{"compound": "CdAl₄Sb₄S", "space_group": "I4̄", "method": "r²SCAN", "total magnetic moment per atom [μB per atom]": 0.00}
{"compound": "Al2SbSe4", "space_group": "P4/nnc", "method": "HSE06+D3", "total magnetic moment per atom [μB per atom]": 0.00}
{"compound": "LuOBr", "space_group": "P4/nmm", "method": "rev-vdW-DF2", "total magnetic moment per atom [μB per atom]": 0.00}
{"compound": "tetragonal BaO₂", "space_group": "I4/mmm", "method": "r²SCAN0", "total magnetic moment per atom [μB per atom]": 0.00}
{"compound": "Ca₂Pd₃Ge", "space_group": "R3̄m", "method": "r²SCAN", "total magnetic moment per atom [μB per atom]": 0.00}
{"compound": "K₃InSb₂", "space_group": "Ibam", "method": "r²SCAN", "total magnetic moment per atom [μB per atom]": 0.00}
{"compound": "TeS₂", "space_group": "R3̄m", "method": "HSE06", "total magnetic moment per atom [μB per atom]": 0.00}
{"compound": "SrCa₃V₄O₁₂", "space_group": "Pm", "method": "r²SCAN+U+rVV10", "total magnetic moment per atom [μB per atom]": 0.00}
{"compound": "TaNiB", "space_group": "Cmcm", "method": "r²SCAN", "total magnetic moment per atom [μB per atom]": 0.00}
{"compound": "Ba3CdNb2O9", "space_group": "P-3m1", "method": "r²SCAN", "total magnetic moment per atom [μB per atom]": 0.00}
{"compound": "TaTe₃", "space_group": "Cmcm", "method": "optB86b-vdW", "total magnetic moment per atom [μB per atom]": 0.00}
{"compound": "CaMn2SnO6", "space_group": "R3", "method": "r²SCAN+U", "total magnetic moment per atom [μB per atom]": 0.80}
{"compound": "NdFe6Ga6", "space_group": "Immm", "method": "r²SCAN", "remark": "4f moments left out", "total magnetic moment per atom [μB per atom]": 1.03}
{"compound": "Cu₂ZnSnTe₃Se", "space_group": "Cm", "method": "r²SCAN", "total magnetic moment per atom [μB per atom]": 0.00}
{"compound": "Zn₂GaO₂N", "space_group": "Cmc2₁", "method": "r²SCAN", "total magnetic moment per atom [μB per atom]": 0.00}
{"compound": "Sc2GeTe4", "space_group": "C2/m", "method": "r²SCAN", "total magnetic moment per atom [μB per atom]": 0.00}
{"compound": "Zr₃Rh₃In", "space_group": "Cmcm", "method": "r²SCAN", "total magnetic moment per atom [μB per atom]": 0.00}
{"compound": "CaCu6Ge2", "space_group": "C2/m", "method": "r²SCAN", "total magnetic moment per atom [μB per atom]": 0.00}
{"compound": "Ag2CdSiO4", "space_group": "I-4", "method": "HSE06", "total magnetic moment per atom [μB per atom]": 0.00}
{"compound": "Sr₃Al₂O₆", "space_group": "I4/mmm", "method": "r²SCAN+rVV10", "total magnetic moment per atom [μB per atom]": 0.00}
{"compound": "BiRuTe", "space_group": "P2₁/c", "method": "r²SCAN", "total magnetic moment per atom [μB per atom]": 0.00}
{"compound": "Fe₁₃Ti₇O₃₀", "space_group": "P1", "method": "r²SCAN+U", "total magnetic moment per atom [μB per atom]": 0.08}
{"compound": "CdIn₂Se₄", "space_group": "P3̄m1", "method": "HSE06+D3", "total magnetic moment per atom [μB per atom]": 0.00}
{"compound": "Mg₃Ga₂S₆", "space_group": "R3̄m", "method": "r²SCAN", "total magnetic moment per atom [μB per atom]": 0.00}
{"compound": "WAl12", "space_group": "Im-3", "method": "r²SCAN", "total magnetic moment per atom [μB per atom]": 0.00}
{"compound": "Zr8C4N3", "space_group": "C2/m", "method": "r²SCAN", "total magnetic moment per atom [μB per atom]": 0.00}
{"compound": "ScIn(BO3)2", "space_group": "R-3", "method": "r²SCAN", "total magnetic moment per atom [μB per atom]": 0.00}
{"compound": "PmCu₃", "space_group": "P6₃/mmc", "method": "r²SCAN", "remark": "4f moments left out", "total magnetic moment per atom [μB per atom]": 0.00}
{"compound": "Y₃Ge₄", "space_group": "Cmcm", "method": "r²SCAN+rVV10", "total magnetic moment per atom [μB per atom]": 0.00}
{"compound": "KSr(CO₃)F", "space_group": "P6̄m2", "method": "r²SCAN", "total magnetic moment per atom [μB per atom]": 0.00}
{"compound": "Cd₂OTe", "space_group": "I4̄2d", "method": "HSE06+D3", "total magnetic moment per atom [μB per atom]": 0.00}
{"compound": "YFeO₃", "space_group": "R3̄c", "method": "r²SCAN+U", "total magnetic moment per atom [μB per atom]": 0.00}